Computed values

With ωB97M-V//r²SCAN+rVV10 with a CCSD(T) cluster correction, we obtain for the etch step (*Si)2(*SiH)Si(OH) + H2O(g) + H2O(g) → (*Si)2Si(OH)2 + *SiH2 + H2O(g) (H2O breaking the Si-Si dimer bond, with a second H2O as the proton's relay) on Si(100)-(2×1), with one OH and one H on each dimer, and every OH on the same side of the row (1.18 nm² cell) (remark: r2SCAN+rVV10 missed its lab check on barriers; a higher saddle may lie on the way) a ΔE‡ relative to the adsorbed state of 1.84 eV, a transition-state energy relative to the separated reactants of 0.59 eV and an activation energy of the reverse reaction, measured from the adsorbed products of 1.99 eV.
Calculations on a single gas-phase pair of neutral K and Zr atoms (lowest electronic state found, the interaction energy over the bare nuclei's repulsion) with scalar-relativistic r²SCAN (remark: not checked against measurements) yield a screening function at an interatomic distance of 0.6 Å of 0.0440, a screening function at an interatomic distance of 0.7 Å of 0.0319, a screening function at an interatomic distance of 0.8 Å of 0.0233 and a screening function at an interatomic distance of 0.9 Å of 0.0168.
Calculations on a Pca2_1 Hf₀.₅Zr₀.₅O₂ (111) slab in vacuum (5 cation layers) (polar axis c, Hf and Zr in alternate planes, at +1.5% biaxial strain, with 1 × (OH⁻ added on the positive face and H⁺ added on the negative face) per 47 Å² cell) with r²SCAN on r²SCAN+rVV10 geometries (remark: not checked against measurements; sensitive to the arrangement of H) yield an E_vac(P+ face) − E_vac(P− face) of 0.69 eV.
Calculations on a shorted capacitor of tetragonal (P4mm) PbTiO3 (001) between Pt(001) electrodes (17 cation planes thick, ending in PbO, at -2% biaxial strain, fcc Pt strained to fit the film, abrupt single-domain model, planes counted from the interface that the polarization points away from) with r²SCAN+rVV10 (remark: not checked against measurements) yield a cation–anion polar displacement along the film normal in cation plane 7 of 0.60 Å, a cation–anion polar displacement along the film normal in cation plane 8 of 0.43 Å, a cation–anion polar displacement along the film normal in cation plane 9 of 0.59 Å, a cation–anion polar displacement along the film normal in cation plane 10 of 0.43 Å, a cation–anion polar displacement along the film normal in cation plane 11 of 0.59 Å and a cation–anion polar displacement along the film normal in cation plane 12 of 0.43 Å.
Calculations on Moᵢ in zinc-blende ZnSe with DD-RSH-CAM yield a shortest Mo–Se bond length, q = +3 of 2.72 Å, a shortest Mo–Zn bond length, q = +2 of 2.64 Å, a shortest Mo–Zn bond length, q = +1 of 2.60 Å and a shortest Mo–Zn bond length, q = 0 of 2.59 Å.
With RPBE//rev-vdW-DF2, we obtain for the reaction Mo(Cp)* → Mo* + (Cp)* on Mo(111) (remark: DFT didn't follow the whole path) an Ea from the adsorbed reactant of 1.56 eV.
With optB88-vdW//rev-vdW-DF2, we obtain for CH2CHO adsorbed on Ru(0001) (remark: the same calculation in rev-vdW-DF2 missed its lab check) a reaction energy to form it from the gases CH₄, H₂O and H₂ of 1.47 eV.
Calculations on an O atom (bonded to 2 In and 1 Zn at 1.96 to 2.12 Å) in a-InGaZnO (In:Ga:Zn = 1:3:2) (defect-free, quenched sample 7) with r²SCAN with semicore states (remark: such values missed their lab check; a learned potential made the glass) yield a nuclear quadrupole coupling constant C_Q of ¹⁷O of 6.16 MHz.
Calculations on the ligand transfer O* + Hacac → O-H* + acac*, which hands acac to a top Al atom (originally bonded to 3 O) on clean (0001)-oriented α-Al₂O₃ slab (1.37 nm² cell) with RPBE//r²SCAN+rVV10 (remark: not checked against measurements) yield an adsorption energy before reaction (negative if bound) of -0.61 eV and a reaction energy with the separated reactants as the zero of energy of -1.67 eV.
With HSE06-D3(BJ)//r²SCAN+rVV10, we obtain for the reaction Mg(CO)2* + 2 Cl* → Mg vacancy + MgCl2(CO)2(g) at a top Mg atom (originally bonded to 5 Cl) on (101̄4) facet of MgCl₂ (1.56 nm² cell) (remark: not checked against measurements; a state may be metastable) an etch product desorption energy of 2.61 eV.
Calculations on gaseous SeH(OiPr) (name: hydrido(isopropoxo)selenium) with PBE0-D3(BJ)//ωB97X-D3(BJ) (remark: not checked against measurements; the ion is at best metastable) yield an adiabatic ionization energy (AIE) of 8.28 eV.
With DD-PBE0 on HSE06 geometries, we obtain for the (Mg_Si–P_Si) defect complex in quartz (SiO₂) (P3₂21) (charge 0, spin 1/2, about C1 symmetry) (remark: HSE06, which gave the structure, may spread the hole too far) an integrated spin density summed over all Mg sites of -0.01 electrons, an integrated spin density summed over all O sites of 1.01 electrons, an integrated spin density summed over all P sites of 0.00 electrons and an integrated spin density summed over all Si sites of -0.01 electrons.